DFT results

formula  method  remark  result
Ge diffusion along the (10-12)[1-210] symmetric tilt grain boundary in hcp Ru  r2SCAN meta-GGA  this method missed its lab check  relative stability of substitutional Ge (energy above the lowest-energy Ge state there) 0.00 eV; E(Ge_Ru + V_Ru pair) − E(most stable Ge state there) 1.13 eV; energy of the Ge interstitial/interstitialcy relative to the lowest-energy Ge configuration there 3.35 eV
intergranular diffusion of Ge along the Σ5 (310)[001] symmetrical tilt boundary in fcc Rh  DFT (PBEsol)  the same calculation in r2SCAN missed its lab check  relative stability of substitutional Ge (energy above the lowest-energy Ge state there) 0.00 eV; E(Ge_Rh + V_Rh pair) − E(most stable Ge state there) 1.26 eV; energy of the Ge interstitial/interstitialcy relative to the lowest-energy Ge configuration there 0.52 eV